Calculated properties

- (Mg, Ti)-codoped w-GaN with Mg on 8.33% and Ti on 8.33% of cation sites, zero stress, one Ga40Mg4Ti4N48 special quasirandom structure (SQS), single-domain: DFT-LDA (remark: the same calculation in r2SCAN+rVV10 missed its lab check) piezoelectric modulus d33 4.3 pm/V, piezoelectric modulus d31 -2.0 pm/V, piezoelectric modulus d15 -3.3 pm/V, d33,f piezo coefficient of a clamped thin film (c-axis direction) 3.06 pm/V
- CF on bare C54-phase TiSi2(001), intact molecule, surface coverage 0.64 nm^-2: r2SCAN+rVV10 (remark: the thin slab distorts; the surface is metastable, as it has a lower form; at best metastable, as a reacted form is lower in r2SCAN+rVV10) min. d(C–Ti), adsorbate C to surface Ti 2.45 angstrom, min. d(C–Si), adsorbate C to surface Si 1.86 angstrom, maximum change in C–F bond length upon adsorption 0.129 angstrom
- BCl3 adsorbate on the Ti-terminated face of bare TiN(111), intact molecule, surface coverage 1.08 nm^-2: r2SCAN+rVV10 (remark: the slab's magnetism is unchecked; the slab's magnetism is probably much exaggerated; at best metastable, as a reacted form is lower in r2SCAN+rVV10) adsorbate net charge from Bader analysis -1.36 e, Δφ upon adsorption -0.36 eV, absolute Hirshfeld spin moment of the adsorbate 0.39 μ_B
- CH2CHCCH on the Si-terminated IrSi(011) surface (axes b < a < c): detailed balance with unit sticking on optB88-vdW//rev-vdW-DF2 (remark: the same calculation in rev-vdW-DF2 missed its lab check on binding energies) log10(k_des/s⁻¹) at 200 °C -6.8, log10(k_des/s⁻¹) at 300 °C -2.2, log10(k_des/s⁻¹) at 400 °C 1.0
- amorphous SiO2 with 4.1 OH groups/nm², N atom (in C5H9N2, which has no bond to the surface; bonded to 3 C; one of 2 alike) of reacted 1,3-dimethylimidazol-2-ylidene (turned into C5H9N2 (with H from the slab, with no bond to the surface)), areal coverage of 0.69 per square nanometer: r2SCAN ΔSCF on r2SCAN+rVV10 geometries (remark: not checked against measurements; one small patch, and a learned potential made the glass; the surface is metastable, as it has a lower form; other products may be lower) core-level N 1s binding-energy shift (relative to N bonded to 3 C in gaseous IMe) 1.87 eV, initial-state part of the N 1s shift (relative to N bonded to 3 C in gaseous IMe) 2.50 eV, final-state (screening) part of the N 1s shift (relative to N bonded to 3 C in gaseous IMe) -0.63 eV
- amorphous Al2O3 with 7.2 OH/nm², reaction [C5H7O2]* + Ru(tmm)(CO)3 → [C5H7O2]Ru(tmm)(CO)2* + CO (Ru(tmm)(CO)3 = tricarbonyl(trimethylenemethane)ruthenium) at a full inhibitor layer of acetylacetone (enol) (bound by Hacac + OH* → C5H7O2* + H2O; 3.6 per nm²), supercell area of 1.11 nm²: ωB97M-V//r2SCAN+rVV10 (remark: not checked against measurements; one patch of a glass that a learned potential made; the slab has a lower form) final-state energy with products adsorbed, relative to reactants at infinite separation 0.76 eV, energy of the separated products relative to the separated reactants 0.78 eV
- indium-doped wurtzite AlN (50% of cation sites), cell and ions relaxed to zero stress, single Al24In24N48 SQS cell: DFT (r2SCAN) clamped static relative permittivity perpendicular to the c axis 9.87, low-frequency dielectric constant for E ∥ c, clamped cell 11.27
- CFO on Rh(111): rev-vdW-DF2 minimum bond length from adsorbed-species oxygen to surface rhodium 2.17 angstrom, minimum bond length from adsorbed-species carbon to surface rhodium 1.95 angstrom, oxygen–carbon bond length in the adsorbate 1.25 angstrom, carbon–fluorine bond length in the adsorbate 1.35 angstrom
- the gas-phase dissociative electron attachment e⁻ + Me2C=CH2 → CH3CCH2⁻ + CH3, parent molecule: isobutene: B2GP-PLYP-D3(BJ)//ωB97X-D3(BJ) (remark: not checked against measurements) thermodynamic energy threshold E_thr at 0 K 3.57 eV
- a shorted capacitor of wurtzite GaN (0001) between Au(111) electrodes, 8 cation planes thick, fcc Au strained to fit the film, abrupt single-domain model: LDA on r2SCAN+rVV10 geometries (remark: the same calculation in HSE06 missed its lab check; in GaN, electron barriers came out too high and hole barriers too low) φ_Bn at the interface where P points from the electrode into the film 1.52 eV, n-type Schottky barrier with polarisation pointing towards the interface 0.79 eV, p-type Schottky barrier with polarisation pointing away from the interface 0.48 eV, hole injection barrier at the electrode to which the polarization points 1.21 eV
- am-InGaZnO4, O atom (bonded to 2 In, 1 Ga and 1 Zn; 3.72 Å from the defect) at an O vacancy (charge +2; the missing O was bonded to 1 In and 3 Zn; nearest metals Zn at 2.2 Å, In at 2.2 Å, Zn at 2.4 Å, Zn at 2.5 Å and Zn at 3.3 Å): LAK on r2SCAN geometries (remark: such values missed their lab check; a learned potential made the glass) electric quadrupole coupling constant C_Q of the O-17 nucleus 2.93 MHz
- Ni1 Si1 (Pnma), O atoms randomly occupying interstitial sites, concentration of 6.2 per 100 host sites: DFT (PBEsol) (remark: a cell changed shape, which a film might not allow; not fully relaxed) DOS at E_F 0.31 states/(eV atom)